First-principles data

the Al adatom on Al-terminated D022 Al3Hf(112), top atoms shifted to the lowest form found in the cut's own cell
functional: GGA-PBEsol
remark: the same calculation in r2SCAN missed its lab check on pure metals' adatoms
barrier height for migration along the [111̄] direction: 0.82 eV
total activation energy of diffusion (E_form + E_mig) in the [111̄] direction, stoichiometric crystal at 300 °C: 1.37 eV
migration energy Em for motion across [111̄]: 0.72 eV
ΔEf + ΔEm for diffusive transport perpendicular to [111̄], stoichiometric crystal at 300 °C: 1.27 eV

N₂H₄ adsorbed on the clean NiAl(110) surface, molecular adsorption, coverage 1.08 nm⁻²
functional: RPBE
remark: the same calculation in r2SCAN+rVV10 missed its lab check
ΔE_ads (negative means binding): -0.58 eV

methylated a-SiO₂ (SiOCH model) with 2.8 Si-CH₃ and 1.4 OH per nm², reaction Ru(PhEt)(Et-chd) → Ru(PhEt)* + Et-chd (Ru(PhEt)(Et-chd) = (1-ethyl-1,4-cyclohexadiene)(ethylbenzene)ruthenium) at a full inhibitor layer of (dimethylamino)trimethylsilane (bound by SiMe3(NMe2) + H* → SiC3H9* + C2H7N; 0.7 per nm²), 1.45 nm² surface unit cell
functional: optB88-vdW//r2SCAN+rVV10
remark: not checked against measurements; one patch of a glass that a learned potential made; the slab may have a lower form
E(separated products) − E(separated reactants): 3.05 eV

clean Ir(111), O atom (in CO; bonded to C; one of 2 alike) of the adsorbed product of the step W(CO)5* → W(CO)4* + CO* (earlier: W(CO)6 dissociates at its bond to CO), 0.98 nm⁻² coverage
functional: r2SCAN ΔSCF on r2SCAN+rVV10 geometries
remark: its lab check passed, but had no case like this; the product may have lower forms
O 1s BE (vs. EF, one-point calibration to experiment): 532.07 eV

amorphous InGaZnO4 (cooled at 270 K/ps), H atom (neighbours Ga at 1.57 Å (which has 3 O), In at 2.35 Å (5 O); nearest O at 2.48 and 2.73 Å) at an O vacancy holding two H (charge +2; as one H on metal and a hydroxyl; the missing O was bonded to 2 In and 1 Ga; nearest metals Ga at 1.8 Å, In at 2.4 Å, Zn at 2.9 Å, In at 3.0 Å and In at 3.7 Å)
functional: LAK on r2SCAN geometries
remark: such values missed their lab check, which had only other elements; a learned potential made the glass
²H QCC (C_Q): 0.090 MHz
η (EFG): 0.02

aqueous Si-O scission with HF₂⁻ as the etching species (Si(OH)₃-OSiH₃ cluster for SiO₂), microsolvated by 2 extra waters, 1 mol/L etchant, associative route
functional: LC-ωPBE-D3(BJ)/SMD//B3LYP-D4
remark: this method missed its lab check
ΔG of the reactant complex vs. separated reactants (25 °C): 4.7 kJ mol⁻¹
G(TS1) − G(separated reactants) for Si–F formation at 25 °C: 45.9 kJ mol⁻¹
Gibbs free energy of the first intermediate (adduct) relative to the separated reactants at 25 °C: 30.9 kJ mol⁻¹
TS2 free energy referenced to the free reactants (H-transfer step, T = 25 °C): 40.7 kJ mol⁻¹
G_rel of intermediate 2 (adduct, 25 °C, reference: reactants at infinite separation): 39.9 kJ mol⁻¹
Gibbs free energy of TS3 (Si-O bond cleavage) relative to the separated reactants at 25 °C: 49.1 kJ mol⁻¹

H-covered Si(111), reaction H* + H* → H2(g) (recombinative desorption) at two neighbouring top atoms (Si-H and Si-H), 1.15 nm² cell
functional: rev-vdW-DF2//r2SCAN+rVV10
remark: not checked against measurements
reaction energy including product desorption: 2.28 eV
reaction energy with products still adsorbed: 2.22 eV
desorption energy of the gas-phase product: 0.06 eV

first intermediate in the aqueous cleavage of the Si-C bond of SiF3-CH3 (a cluster model of a low-k organosilicate) by F⁻ with NH4⁺, 3 further explicit waters, etchant at 1 mol/L, its parts already together, associative path; at this point: adduct
functional: B3LYP-D4/C-PCM
interatomic distance r(Si-C) for the bond to the departing group: 1.858 Å

OH-terminated m-HfO₂(1̄11) (terminal OH: 2.3 nm⁻², bridging OH: 2.3 nm⁻²), Cl atom (in C3H7Cl2Si; bonded to Si, and to Hf of the surface) of reacted Si(nPr)Cl3 (split into C3H7Cl2Si (on Hf and O) and Cl (on Hf)), 0.76 nm⁻² coverage
functional: PBEsol ΔSCF on r2SCAN+rVV10 geometries
remark: not checked against measurements; other products may be lower
core-level Cl 2p3/2 binding-energy shift (relative to Cl bonded to Si in gaseous Si(nPr)Cl3): -1.14 eV

clean Ru(0001), Cl atom (bonded to 3 Ru of the surface) of reacted Si(nPr)Cl3 (split into C3H7Cl2Si (on Ru) and Cl (on Ru)), 0.99 nm⁻² coverage
functional: r2SCAN on r2SCAN+rVV10 geometries
remark: other products may be lower
net Bader charge of the chlorine atom in the ground state: -0.48 e
Cl Bader charge (core-hole state, incl. hole charge): -0.04 e
Bader electrons gained by the adsorbate upon core-hole creation (overestimates the charge transfer): 0.61

β-Si₃N₄, carbon–oxygen defect pair (C(Si)–Oᵢ), charge -1, spin 1/2, about C1 symmetry, nucleus: N with 2 Si at 1.71 Å, with the most spin
functional: r2SCAN on HSE06 geometries
remark: this charge is never the stable one; in a test radical the isotropic part was over 25% off the all-electron value
isotropic ¹⁴N hfcc: 47.2 MHz
axial part b of the ¹⁴N hyperfine interaction (A∥ = a_iso + 2b): 36.3 MHz

substitutional Sb at a site 2.2 Å below the Rh(111) surface
functional: rev-vdW-DF2
remark: this method missed its lab check on pure metals
substitutional impurity formation energy (μ_Sb set by gaseous SbH₃ minus 3/2 H₂, μ_Rh by bulk solid Rh): -1.91 eV
impurity segregation energy, E(this site) − E(same site type 4.3 Å deep): -0.22 eV

one N atom on free-standing pristine hexagonal bilayer SiO2, at the transition state for passing through
functional: RPBE-D3(0) on r2SCAN+rVV10 geometries
total magnetic moment: 3 μ_B

HfCp2Me2 adsorbed on hydroxylated anatase TiO2(001), with 4.7 terminal OH per nm², molecular adsorption, coverage 0.78 nm⁻²
functional: HSE06-D3//r2SCAN+rVV10
remark: not checked against measurements; the real surface's reconstruction is left out
ΔE_ads (negative means binding): -1.06 eV

[Fe(H₂O)₆]^3+ + C₃H₄N₂ <=> [Fe(C₃H₄N₂)(H₂O)₅]^3+ + H₂O (aqueous), ligand, in any protonation state: pyrazole
functional: PBE0-D3(BJ)/SMD//B3LYP-D4 with 12 explicit outer waters
remark: the same calculation in ωB97M-V/SMD missed its lab check; the method's mean absolute error on like measurements is 2.2 log units
log10 of the complex formation constant at 25 °C: 2.0

CHCHC adspecies on the Si termination of tetragonal WSi₂(112)
functional: rev-vdW-DF2
minimum adsorbate–surface C–Si distance: 1.88 Å
minimum adsorbate–surface C–W distance: 2.23 Å
longest C–C bond in the adsorbed species: 1.48 Å
d_max(C-H) within the adsorbate: 1.10 Å

gas-phase electron-impact dissociative ionization e + RuF₂(NH₂) → RuF(NH₂)⁺ + F + 2e
functional: PBE0-D3(BJ)//ωB97X-D3(BJ)
remark: not checked against measurements; a ground state's spin is unsure
thermodynamic threshold energy at 0 K: 12.48 eV

amorphous indium gallium zinc oxide with an atomic ratio of In:Ga:Zn = 2:1:3, O atom (bonded to 1 In and 3 Zn at 1.92 to 2.27 Å), undefected host, quenched structure no. 1
functional: HSE06 on r2SCAN geometries
remark: such values missed their lab check; a learned potential made the glass
C_Q (e²qQ/h) of ¹⁷O: -1.58 MHz

gas-phase ligand-exchange reaction SiH(CH₃)₃ + AlH₃ → SiH₂(CH₃)₂ + AlH₂(CH₃)
functional: CCSD(T)//ωB97X-D3(BJ)
remark: not checked against measurements
ΔH_rxn at 298 K: 0.9 kJ mol⁻¹

Mo substituting for Al at the Σ5 (310)[001] symmetric tilt grain boundary in CsCl-type RhAl, substituting on the most open Al site, one solute atom per 0.84 nm²
functional: r²SCAN
remark: not checked against measurements
energy of the segregated solute minus that of the solute on a substitutional site in bulk RhAl: -1.30 eV

a free-standing (100) film of 6 cation layers cut from antipolar orthorhombic (Pbca) Hf0.5Zr0.5O2, indexed on a 10.0 × 5.2 × 5.1 Å cell, Hf and Zr in alternate planes, at -3% biaxial strain, bare
functional: r2SCAN+rVV10
remark: this method missed its lab check; it may have no barrier to the lower form; only metastable
cation interlayer relaxation Δd_1,2 vs. bulk (counted from the surface inward, top and bottom averaged): 11.1 %
cation interlayer relaxation Δd_2,3 vs. bulk (counted from the surface inward, top and bottom averaged): 0.1 %
cation interlayer relaxation Δd_3,4 vs. bulk (counted from the surface inward, top and bottom averaged): 0.2 %

t-phase (P42/nmc) Hf₀.₅Zr₀.₅O₂ with Al and Ce dopants on 6.25% and 3.12% of the cation sites and compensating vacancies on 1.56% of the O sublattice, unstressed, disorder represented by a single Zr₁₅Hf₁₄Al₂CeO₆₃ quasirandom cell
functional: r2SCAN+rVV10
remark: the tetragonal cell is distorted, and is tetragonal only on average
mass density: 7.855 g/cm^3

TiNF₃(ads) → TiNF₂(ads) + F(ads) on TiN(100) with mixed N/Ti termination
functional: harmonic transition-state theory on RPBE//rev-vdW-DF2
lg(k_fwd/s⁻¹) at 200 °C: -0.9
lg(k_fwd/s⁻¹) at 300 °C: 1.5
lg(k_fwd/s⁻¹) at 400 °C: 3.3
300 °C reverse rate constant per site at unit coverages, log10(k/s⁻¹): 4.4

NiSi (Pnma), slip by [001] on (010), between atomic planes 1.67 Å apart, axes b < a < c
functional: r²SCAN
remark: not checked against measurements
unstable stacking-fault energy, relaxed only along the normal: 1927 mJ/m²
fraction of the full slip at which the generalized stacking fault energy peaks, relaxed only along the normal: 0.29
maximum restoring stress, relaxation along the plane normal only: 21.69 GPa